| compound | symmetry | system | theory | WF [eV] |
|---|---|---|---|---|
| IrCoGe2 | Fm-3m | (110) surface, 4.2 Å film | HSE06 hybrid DFT | 4.7 |
| MnPdS2 | R-3m | (10-10) surface, 4.5 Å film | DFT (PBEsol) | 5.0 |
| Sr3MgIn | Cmcm | (001) surface, 8.7 Å film | HISS | 2.9 |
| tetragonal Ag2CuInSe4(100) | I-42m | film thickness 7.1 Å | optB88-vdW | 5.6 |
| Pt2Ni | I41/amd | (001) surface, 11.4 Å film | vdW-DF-C09 | 5.4 |
| tetragonal V3PdCu(110) | I4mm | film thickness 6.4 Å | DFT (PBEsol) | 4.7 |
| tetragonal Ti2Mo(001) | I4/mmm | film thickness 9.4 Å | DFT (PBEsol) | 3.5 |
| rhombohedral IrPt3Ni3(0001) | R-3 | film thickness 8.6 Å | r2SCAN meta-GGA | 5.3 |
| monoclinic Co2Pt4Ni3(100) | C2/m | film thickness 12.2 Å | HISS | 4.7 |
| orthorhombic KScRu2O6(100) | Imm2 | film thickness 5.6 Å | BEEF-vdW | 4.1 |
| orthorhombic Ti3AuAl2(010) | Cmmm | film thickness 17.6 Å | HSE06 hybrid DFT | 4.2 |
| Bi3PS3 | P21/m | (010) surface, 6.1 Å film | DFT-LDA | 4.7 |